Calculated properties

Crystal, Space group, System, Theory, Ru magnetic moment [μ_B]
rhodium (Rh), Fm-3m, "solute Ru on the (111) surface, unreconstructed, with the B step (close-packed, with a triangular microfacet), on the vicinal (332) surface with terraces 12.3 Å wide, one Ru per 8.0 Å of step, with Ru in place of a top-layer Rh atom in the terrace's middle", GGA-PBEsol, 0.0